{"compound": "MnRuNiAl", "space_group": "F-43m", "method": "HSE06", "computed band gap [eV]": 0.00}